Computed values

An S atom (bonded to H and C, and to Hf of the surface) of intact adsorbed EtSH on OH-terminated amorphous HfO2 (6.7 OH nm⁻²) (coverage 0.84 × 10¹⁴ cm⁻²) was studied in HSE06 ΔSCF on r2SCAN+rVV10 geometries (remark: its lab check passed, but had no case like this; one small patch, and a learned potential made the glass), where its core-level S 2p3/2 binding energy (from the vacuum level of the adsorbate-free surface, calibrated to one measured line) equals 168.37 eV. Within ωB97X-D3(BJ), gaseous Ti(NH2)2(NMe2)⁻ (singlet, anion of: diamido(dimethylamido)titanium) (remark: a ground state's spin is unsure; the ion is at best metastable) is found to have a shortest Ti-N distance (center to ligand) of 1.984 Å, a longest Ti-N distance (center to ligand) of 1.997 Å, a smallest N-Ti-N angle of 117 degrees and a largest N-Ti-N angle of 125 degrees. The reaction [C5H7O2]* + Hf(MeCp)2Me(OMe) → Me* + [C5H7O2]Hf(MeCp)2(OMe)* (Hf(MeCp)2Me(OMe) = methoxo(methyl)bis(methylcyclopentadienyl)hafnium) at a full inhibitor layer of acetylacetone (enol) (bound by Hacac → C5H7O2* + ½ H2; 2.7 per nm²) on clean (111) surface of copper (cell footprint 1.48 nm², gas pressure set to 10 Pa) was studied in transition-state theory on r2SCAN+rVV10 (remark: not checked against measurements; a product has no bond to the surface, and might desorb; from a constrained structure, not a true saddle; the true top may be higher; with estimated vibrations), where its log10 of the reverse rate constant in s⁻¹ (250 °C) equals -4.9. WF6 adsorbed on a full inhibitor layer of aniline (bound by aniline → C6H6N* + ½ H2; 4.5 per nm²) on bare TiN(100) (1.78 nm² cell) was studied in optB88-vdW//r2SCAN+rVV10 (remark: not checked against measurements), where its molecular adsorption energy (negative if bound) equals -0.65 eV.